Computed values

Si$_{2}$GeN$_{4}$ [P2$_{1}$/m, #11] by DFT (PBE) → calculated electronic band gap 3.45 eV
Ga$_{2}$AlN$_{3}$ [P3m1, #156], (11$\bar{2}$0) biaxial strain, ε = +1% by DFT (PBEsol) → average volume per atom 11.2 A^3/atom
ZrSi$_{2}$O$_{6}$ [C222, #21], (001) biaxial strain, ε = +2.4% by DFT (PBEsol) → a-axis lattice constant 5.311 angstrom, length of lattice vector b 10.15 angstrom, c 5.815 angstrom, volumetric mass density 2.579 g/cm3, mean nearest-neighbour distance 1.665 angstrom, shortest O nearest-neighbour distance 1.629 angstrom
scandium monoselenide [P$\bar{3}$m1, #164], (0001) biaxial strain, ε = +2% by PBE+D3(BJ) → calculated electronic band gap 0.00 eV
SrHfCu$_{2}$Sb$_{4}$ [P4mm, #99], at 2 GPa by PET-MAD-S 1.6 (machine-learned potential) → average volume per atom 22.3 A^3/atom
Na3Fe3MnO8 [R-3m] by PBE+U → magnetic moment 0.80 μB per atom
TlVW2O8 [Imma] by PBE+U → formation enthalpy -2.11 eV/atom
Zn$_{3}$S$_{2}$Te [P3m1, #156] by DFT (PBEsol) → volumetric mass density 4.881 g/cm3, mean nearest-neighbour distance 2.365 angstrom, a-axis lattice constant 3.960 angstrom, c 9.717 angstrom, Zn-site bond length averaged over the 4 nearest neighbours 2.432 angstrom